First-principles data

α-quartz GeO2, Si-Si pair (Si_Ge–Si_Ge), charge 0, C1 symmetry, local vibrational mode: the 7th highest of 16, shared by the defect's Si and Si, in a phonon gap
functional: DFT (r2SCAN)
remark: its lab check passed, but had no case like this
harmonic frequency ω: 750 cm⁻¹
harmonic vibrational wavenumber with ³⁰Si substituted for ²⁸Si at both Si atoms of the defect: 734 cm⁻¹
harmonic wavenumber after ¹⁶O → ¹⁸O isotopic substitution of one oxygen atom 1.62 Å from the defect's silicon: 744 cm⁻¹

otherwise clean Si(001)-2×1, band of the twist of SiH2 bonded to two Ge (one mode per cell) at the reacting site before the step SiH2* → SiH* + H* (bridging neighbouring atoms of two dimers in one row (Ge and Ge)), 2.4 nm² cell
functional: r2SCAN+rVV10
harmonic frequency ω: 576 cm⁻¹
harmonic wavenumber after deuteration (H → D): 410 cm⁻¹

α-cristobalite SiO2(101) with 4.9 single silanols per nm², band of the bend of OH bonded to Hf (mixed with the torsion of OH bonded to Si; one mode per cell) at the reacting site after the step O-HfCl2(OH)* + H2O → O-HfCl(OH)2* + HCl (earlier: HfCl4 binds at O-H and loses Cl as HCl, then H2O replaces the grafted group's Cl with OH, releasing HCl), 1.6 nm² cell
functional: r2SCAN+rVV10
remark: such values missed their lab check in r2SCAN+rVV10; the product may have lower forms; less sure, as it couples to atoms that were held
harmonic frequency ω: 648 cm⁻¹
harmonic wavenumber after deuteration (H → D): 487 cm⁻¹

aminated m-HfO2(001) carrying 3.8 μ2-NH2 and 3.8 μ2-OH per nm², band of the twist of NH2 bonded to two Hf (mixed with the wag of NH2 bonded to two Hf; one mode per cell) at the reacting site after the step N-H* + HfCl4 → N-HfCl3* + HCl, 1.1 nm² supercell
functional: DFT (PBEsol)
remark: such values missed their lab check in r2SCAN+rVV10; the product may have lower forms
harmonic frequency ω: 685 cm⁻¹

hydroxylated α-Al2O3(0001) slab bearing 15.3 bridging OH per square nanometer of surface, band of the rock of CH2 bonded to two C (mixed with the rock of CH3 bonded to C; one mode per cell) at the reacting site after the step O-H* + Ru(EtCp)2 → O-Ru(EtCp)* + EtCpH, 1.4 nm² supercell
functional: DFT (PBEsol)
remark: such values missed their lab check in r2SCAN+rVV10; the product may have lower forms
harmonic frequency ω: 755 cm⁻¹

amorphous InGaZnO4 surface carrying 6.9 × 10¹⁴ OH/cm², loss peak (mostly the antisymmetric deformation of CH3 bonded to N; the lower in wavenumber of 2 such) in the infrared difference spectrum (after less before, reacting groups only, field normal to the surface, 20 cm-1 line width) of the step O-H* + O-SiMe2(NMe2)* → (O)2SiMe2* + HNMe2 (earlier: SiMe2(NMe2)2 binds at O-H and loses NMe2 as HNMe2), 1.2 nm² supercell
functional: r2SCAN+rVV10
remark: such values missed their lab check in r2SCAN+rVV10; one small patch, and a learned potential made the glass; the product may have lower forms
harmonic frequency ω: 1477 cm⁻¹

Ge, As-Si pair (As_Ge–Si_Ge), at the measured lattice, charge +1, C3v symmetry, local vibrational mode: the 2nd highest of 2, mainly a stretch of As-Si
functional: DFT (r2SCAN)
harmonic frequency ω: 352 cm⁻¹
harmonic mode frequency ω (64-site supercell, Brillouin zone sampled at one point): 349 cm⁻¹
harmonic wavenumber for ²⁸Si → ³⁰Si isotopic substitution at the Si atom of the defect: 343 cm⁻¹

pristine Ru(0001) slab, band of the symmetric Ru-Si stretch of SiH bonded to three Ru (one mode per cell) at the reacting site after the step SiH3(NiPr2) → SiH3* + NiPr2*, 1.0 nm² supercell
functional: rev-vdW-DF2
remark: such values missed their lab check in r2SCAN+rVV10; the product may have lower forms
harmonic frequency ω: 396 cm⁻¹

β-Ga2O3 (C2/m), C on O's site next to Li on Ga's site, charge +2, at a 6-fold site of Ga, 3-fold site of O and a 4-fold site of O, C1 symmetry, local vibrational mode: the 2nd highest of 3, mainly a stretch of O-C
functional: PBEsol at r2SCAN's lattice
remark: its lab check passed, but had no case like this; the structure may be metastable in r2SCAN
harmonic frequency ω: 1264 cm⁻¹

(0001) face of beta-Si3N4 carrying 6.0 NH2 sites and 6.0 NH sites per nm², band of the rock of NH2 bonded to Si (mixed with the Si-N stretch of NH2 bonded to Si; the higher in wavenumber of 2 such; 4 modes per cell) at the reacting site after the step N-MoF5* + NH3 → N-MoF4(NH2)* + HF (earlier: MoF6 binds at N-H and loses F as HF; one surface proton had also moved), 1.5 nm² supercell
functional: rev-vdW-DF2
remark: such values missed their lab check in r2SCAN+rVV10; the product may have lower forms; less sure, as it couples to atoms that were held
intensity-weighted band centre (harmonic): 867 cm⁻¹

cubic Y2O3 (#206), Si-Si pair (Si_Y–Si_Y), charge +2, C1 symmetry, local vibrational mode: the highest of 8
functional: PBEsol at r2SCAN's lattice
remark: its lab check passed, but had no case like this
harmonic frequency ω: 820 cm⁻¹

zinc-blende Si0.5Ge0.5, vacancy-O pair (V_Ge–O_i), an ordered alloy, charge 0, C2v symmetry, local vibrational mode: the 2nd highest of 5, mostly of atoms other than the defect's O
functional: DFT (r2SCAN)
harmonic frequency ω: 535 cm⁻¹
harmonic mode frequency ω (64-site supercell, Brillouin zone sampled at one point): 539 cm⁻¹
harmonic vibrational frequency with ¹⁸O substituted for ¹⁶O at the defect O atom: 533 cm⁻¹

GaN, B-vacancy pair (B_Ga–V_N), charge +3, Cs symmetry, local vibrational mode: the highest of 9
functional: RPBE at r2SCAN's lattice
harmonic frequency ω: 975 cm⁻¹

HfZrO4 (Pc), La on Zr's site next to N on O's site, polar orthorhombic phase, Hf and Zr in alternate (001) planes, charge +2, at a 3-fold site of O, C1 symmetry, local vibrational mode: the only one
functional: PBEsol at r2SCAN's lattice
remark: its lab check passed, but had no case like this
harmonic frequency ω: 935 cm⁻¹